{"compound": "lutetium oxysulphide (Lu2O2S)", "space_group": "P-3m1, No. 164", "system": "Li_i", "method": "the study of a defect (r²SCAN, against HSE06's band edges)", "formation energy of the defect with the Fermi level at mid-gap, under growth conditions that favour it [eV]": 0.46, "mid-gap formation enthalpy ΔH_f of the Li interstitial (Δμ_Li = 0 relative to the element) [eV]": 0.40}
{"compound": "magnesium indium selenide (MgIn2Se4)", "space_group": "I-4, No. 82", "system": "As_Se", "method": "the study of a defect (r²SCAN+rVV10, against HSE06's band edges, with one trapped carrier's self-interaction removed)", "formation energy of the defect with the Fermi level at mid-gap, under growth conditions that favour it [eV]": 1.21}
{"compound": "Rb3CuSi4", "space_group": "Pmmn", "system": "Ni on Cu's site", "method": "the study of a defect (r²SCAN, against HSE06's band edges)", "formation energy of the defect with the Fermi level at mid-gap, under growth conditions that favour it [eV]": 1.14}